Calculated properties

Nb5Zr (P2/m), uniaxial strain ∥ [010]: +1.5%
functional: PBE+SOC
density of states within about 0.2 eV of the Fermi energy: 1.515 states/eV per atom

ordered Sn0.2Si0.3Ge0.5 (Cm), +2.4% biaxial strain parallel to (100), zero out-of-plane strain
functional: DFT (PBEsol)
remark: doubtful
density of states within about 0.2 eV of the Fermi energy: 0.028 states/eV per atom

W3Ta2N5 (Cm), +3% biaxial strain parallel to (010), zero out-of-plane strain
functional: revTPSS
density of states within about 0.2 eV of the Fermi energy: 0.461 states/eV per atom

ordered SnSe0.5Te1.5 (Pm)
functional: DFT (PBEsol)
remark: doubtful
density of states within about 0.2 eV of the Fermi energy: 0.229 states/eV per atom